Compound; Space group; Method; Compression modulus [GPa]; experimental value
monoclinic Ti3Hf5N8; C2/m, monoclinic; MACE-MPA-0 (machine-learned potential); 262; -
monoclinic ZrHf3O8; P2/m, monoclinic; MACE-MPA-0 (machine-learned potential); 205; -
trigonal TiZrS4; P-3m1, trigonal; PBE+D3(BJ); 41; -
monoclinic HfGeO4; Pc, monoclinic; MACE-MPA-0 (machine-learned potential); 184; HfGeO4 (I41/a): bulk modulus = 242 GPa
trigonal MoHfCAs; P3m1, trigonal; PET-OMAD-S (machine-learned potential); 192; -
hexagonal NbTaLa2N4; P-6m2, hexagonal; PET-OMat-S (machine-learned potential); 205; -
wurtzite AlAs; P63mc, hexagonal; MACE-MPA-0 (machine-learned potential); 86; AlAs (zincblende, F-43m): bulk modulus = 77 GPa
RuCuAl2; Cmme; MACE-MPA-0 (machine-learned potential); 162; -